Crystal; Space group; Method; Average electron effective mass [m0]
Cd1 Mg1 Se1 Te1; I2₁2₁2₁; PBE+D3; 0.12